[PBE] hexagonal niobium dioxide (P63/mmc), 2D slab, layer count 4: vacuum work function = 7.07 eV